Simulation summary

WTiO$_{4}$ (tungsten titanium oxide) (Cmmm)
functional: optB88-vdW
DOS within ~0.2 eV of E$_{F}$: 0.642 states/eV per atom

Ti$_{3}$Ta$_{3}$Ru$_{4}$Cu$_{2}$ intermetallic (P-3m1), neutral vacant Ti site (8-fold site), 36-site supercell, all Δμ = 0 relative to the elemental phases
functional: DFT (r2SCAN)
E$_{form}$: 2.54 eV

InBP$_{2}$ (R3m), Hg-for-In substitution, 1 out of 7
functional: revPBE+D3(BJ)
DOS within ~0.4 eV of E$_{F}$: 0.150 states/eV per atom

Sn$_{4}$MgGeO$_{6}$ (Pmm2)
functional: rev-vdW-DF2
remark: doubtful: it includes the strain energy of another functional's geometry
formation enthalpy: -1.59 eV atom⁻¹

HfNb$_{3}$N$_{4}$ (hafnium niobium nitride) (Imm2)
functional: DFT (PBE)
DOS within ~0.4 eV of E$_{F}$: 0.308 states/eV per atom

Pt$_{2}$Si$_{3}$ (platinum silicide) (P6$_{3}$/mmc), (0001)-oriented surface, film 6.1 angstroms in thickness
functional: DFT (PBE)
average distance from each atom to its closest neighbor: 2.423 Å
vertical distance between the film's topmost and bottommost nuclei: 4.038 Å
shortest interatomic distance: 2.364 Å

BaPd2P2 (Fmmm), As substituting for P (4-fold site), 1 in 12
functional: DFT (PBEsol)
lattice parameter a: 6.155 Å
b-axis length: 6.171 Å
lattice parameter c: 19.96 Å
mean dopant-site bond length (CN = 4): 2.517 Å
ΔV$_{atom}$/V$_{atom}$: 0.572 %

Nb$_{6}$AlAu intermetallic (Pm-3)
functional: PET-MAD-S 1.6 (machine-learned potential)
incompressibility: 145 GPa

ZrSn$_{2}$S$_{6}$ (zirconium tin sulfide) (C2/m), sheet, 1 monolayer
functional: DFT (LDA)
cleavage energy E$_{cl}$: 0.23 J m-2

Y$_{2}$PtZn intermetallic (P4/mmm), Al-for-Zn substitution, 1 out of 8
functional: DFT (PBE)
energy of substitution: -0.09 eV

ordered AlAs$_{0.25}$Sb$_{0.75}$(11-20) surface (R3m), film 10.7 angstroms in thickness
functional: DFT (r2SCAN)
average distance from each atom to its closest neighbor: 2.573 Å
vertical distance between the film's topmost and bottommost nuclei: 9.302 Å
shortest interatomic distance: 2.409 Å

NbPt2Si3 (Pmc21), neutral Nb-on-Pt antisite (5-fold site), 24-atom cell
functional: DFT (PBEsol)
DOS within ~0.4 eV of E$_{F}$: 0.344 states/eV per atom

PbSiGe$_{2}$ (R3m)
functional: PET-MAD-S 1.6 (machine-learned potential)
incompressibility: 55 GPa

MgZn$_{2}$Te$_{3}$ (magnesium zinc telluride) (Imm2), (100)-oriented surface, film 8.7 angstroms in thickness
functional: DFT (LDA)
remark: doubtful: it includes the strain energy of another functional's geometry
specific surface energy: 0.40 J m-2

K6Si2O7 (P21/c), N substituting for O (site 3 of 4), 1 in 14
functional: DFT (r2SCAN)
net spin magnetic moment per cell: 1 μB
largest single-site spin moment (m$_{max}$): 0.522 μB

ScCdAlO4 (R3m), neutral Cd-on-Sc antisite, 28-atom cell
functional: hybrid DFT (HSE06)
calculated widest DOS gap near the Fermi level E$_{F}$: 2.921 eV
calculated energy of the lowest unoccupied state relative to the highest occupied state: 0.218 eV
net spin magnetic moment per cell: 1 μB
largest single-site spin moment (m$_{max}$): 0.167 μB

MoFePt2Sn2 (R3m), Au substituting for Pt (next to 3 Fe, 1 Mo and 4 Sn), 1 in 8
functional: DFT (PBE)
remark: doubtful
DOS within ~0.4 eV of E$_{F}$: 0.925 states/eV per atom
degree of spin polarisation around E$_{F}$: -22.18 %

CsNa2BO3 (Pmmn), (100) surface, 14.7 Å film
functional: SevenNet-l3i5+D3(BJ) (machine-learned potential)
specific surface energy: 0.87 J m-2

WNb$_{2}$ intermetallic (P-3m1), +1% biaxial strain in the (0001) plane ({111} of the parent cubic lattice)
functional: DFT (r2SCAN)
DOS within ~0.4 eV of E$_{F}$: 0.899 states/eV per atom

WN (tungsten nitride) (P6$_{3}$/mmc), In-for-W substitution (site 2 of 2), 1 out of 16
functional: SevenNet-0 (machine-learned potential)
energy of substitution: 1.76 eV

alpha-NaFeO2-type BiKS$_{2}$(10-10) surface, film 7.2 angstroms in thickness
functional: DFT (PBE)
specific surface energy: 0.46 J m-2

BaMn$_{2}$P$_{2}$ (barium manganese phosphide), (101) film, thickness ~7 Å, Sb replacing the outermost P atoms
functional: DFT (PBE)
magnetic moment per atom: 0.89 μB/atom

pyrite PdSe$_{2}$
functional: DFT (LDA)
formation enthalpy: -0.30 eV atom⁻¹

PdPtS$_{2}$ (palladium platinum sulfide), (100) film, ~9 Å thick ({101} of the parent tetragonal lattice), outermost S replaced by Se
functional: DFT (PBE)
E$_{vac}$ − E$_{CBM}$: 5.10 eV